Calculated properties

## Co2Pd (space group P-3m1), -0.75% biaxial strain in the (0001) plane
LDA results
mean density of states in a window of roughly ±0.2 eV centred on E_F: 0.876 states/eV per atom
average Fermi velocity: 3.739 10⁵ m/s
spin polarisation in the vicinity of the Fermi level: -53.23 %
largest local spin magnetic moment μ_spin: 1.670 μB
energy difference ΔE with respect to the unstrained lattice: 2.129 meV atom⁻¹
mean in-plane normal stress in the tension-positive convention: -3.921 GPa

## CoNiSi₄ (space group R3̄m, rhombohedral)
LDA results
mean density of states in a window of roughly ±0.2 eV centred on E_F: 0.203 states/eV per atom

## Zr₂TaNbN₄ (space group P6̄m2, hexagonal), -0.75% biaxial strain in the (11-20) plane
r2SCAN results
mean density of states in a window of roughly ±0.2 eV centred on E_F: 0.394 states/eV per atom

## SrInAl₂As (space group P3m1, trigonal)
PBEsol results
mean density of states in a window of roughly ±0.2 eV centred on E_F: 0.401 states/eV per atom

## AuAl (space group Cmmm, orthorhombic)
rSCAN results
mean density of states in a window of roughly ±0.2 eV centred on E_F: 0.200 states/eV per atom
average Fermi velocity: 13.67 10⁵ m/s

## AgSn (space group Pm-3m), on the lattice of AgPb
PBE results
mean density of states in a window of roughly ±0.2 eV centred on E_F: 0.397 states/eV per atom
average Fermi velocity: 10.88 10⁵ m/s
elastic stiffness c11: 37.88 GPa
elastic stiffness c12: 41.90 GPa
elastic stiffness c44: 4.11 GPa

## Zr₄Al₂CN (space group P3̄m1, trigonal)
revPBE results
mean density of states in a window of roughly ±0.2 eV centred on E_F: 0.375 states/eV per atom

## Hf₂CN (space group P3̄m1, trigonal)
PBE results
mean density of states in a window of roughly ±0.2 eV centred on E_F: 0.294 states/eV per atom
average Fermi velocity: 5.419 10⁵ m/s